Q: What does evGW0@r2SCAN give for MgCdTeS in Pm (+3.6% shear strain between [001] and [010])?
A: The computed electronic band gap is 2.34 eV.

Task: estimate the HSE result for MgCd4Se3S2 in C2.
Answer: density 4.777 g/cm³, average nearest-neighbor distance 2.542 Å, lattice parameter a 13.38 Å, lattice constant b 5.999 Å, c lattice constant 9.472 Å and lattice angle β of the conventional cell 134.9 deg

Task: estimate the HSE06+BSE result for HgB2C8N8 in P-3m1.
Answer: lowest direct exciton binding energy 2.043 eV and refractive index at 589 nm including excitonic effects 1.638

Q: What does WC give for WMo8 in I4/mmm?
A: The electronic DOS in a window of about ±0.2 eV centered on the Fermi energy is 0.613 states/eV per atom.

Q: What does DFT-LDA give for Al2Sn2Se3S in Fmm2 (ε_[010] = -4.5%, uniaxial)?
A: The electronic DOS in a window of about ±0.2 eV centered on the Fermi energy is 0.221 states/eV per atom, the strain-induced change in total energy is 7.161 meV per atom and the uniaxial tensile stress (negative in compression) is -2.328 GPa.

Q: What does GGA-PBEsol give for Nb6WPt in I4/mmm (remark: without LO-TO splitting)?
A: The highest phonon wavenumber at q = 0 (without LO–TO splitting) is 245 cm^-1.

Task: estimate the r2SCAN+D3(BJ) result for Cd3Zn3O2Te4 in Cm.
Answer: V/N 25.1 Å³ per atom

Q: What does TPSS give for CrPd2Ni3P3 in Amm2 (remark: doubtful: it includes the strain energy of another functional's geometry)?
A: The ΔH_mix relative to PdNiP (P-62m) and CrNiP (P-62m) is -21.57 meV per atom.

Task: estimate the r2SCAN+rVV10 result for Sr4CoCuAg2N2 in I4/mmm.
Answer: electronic DOS in a window of about ±0.2 eV centered on the Fermi energy 0.383 states/eV per atom, near-E_F spin polarization -17.53 % and maximum site-projected spin moment 1.603 Bohr magnetons

Task: estimate the r²SCAN result for SrCa2NP in P4/mmm.
Answer: formation energy -1.12 eV/atom

Task: estimate the SG4 result for BaCaAs2 in P-6m2 (-1% uniaxial strain along [1-100]).
Answer: lowest zone-centre optic mode frequency (negative when imaginary) 94.82 cm^-1

Task: estimate the HSE result for AlSb2O4Br in P4/mmm.
Answer: computed electronic band gap 2.34 eV

Task: estimate the GGA-PBEsol result for HfVF6 in Fm-3m (remark: without LO-TO splitting).
Answer: highest phonon wavenumber at q = 0 (without LO–TO splitting) 624 cm^-1

Task: estimate the DFT-LDA result for WAl5 in R-3c.
Answer: V/N 14.8 Å³ per atom

Q: What does TPSS give for In3Al2AsSb4 in R3m?
A: The computed electronic band gap is 0.00 eV.

Task: estimate the DFT-LDA result for HfPdNiAl in F-43m.
Answer: formation energy -0.72 eV/atom

Q: What does HSE give for Hf3Co4Zn in R-3m?
A: The computed electronic band gap is 0.00 eV.

Task: estimate the GGA-PBEsol result for BeCa2O3 in Imm2 (remark: doubtful: two programs disagree under PBEsol).
Answer: Hill shear modulus 37.22 GPa, Young's modulus (Voigt–Reuss–Hill average) 99.60 GPa, ν_VRH 0.338, aggregate compressional wave velocity V_P 6.736 km/s, polycrystalline shear wave velocity 3.332 km/s and Debye temperature from elastic constants 495.9 K

Task: estimate the r²SCAN result for PtZrF6 in R-3 (remark: doubtful: the cell's symmetry or starting geometry may have kept it from a lower structure).
Answer: lowest zone-centre optic mode frequency (negative when imaginary) -38.12 cm^-1

Q: What does HSE give for Zr2AgAuZn2 in P-6m2?
A: The B_0 is 114 GPa.

Task: estimate the optB88-vdW result for Au3PtGa4 in P4/mmm.
Answer: electronic DOS in a window of about ±0.2 eV centered on the Fermi energy 0.312 states/eV per atom

Q: What does GGA-PBEsol give for CrSi2-type NbGe2?
A: The lowest zone-centre optic mode frequency (negative when imaginary) is 97.54 cm^-1.

Task: estimate the GGA-PBEsol result for MgCdZnO3 in Cm.
Answer: Debye temperature from elastic constants 352.1 K

Task: estimate the PET-OMAD-S (machine-learned potential) result for Ti2WAl in P4/mmm.
Answer: c44 67.11 GPa, ν_VRH 0.313, aggregate compressional wave velocity V_P 5.184 km/s, polycrystalline shear wave velocity 2.704 km/s and Debye temperature from elastic constants 359.1 K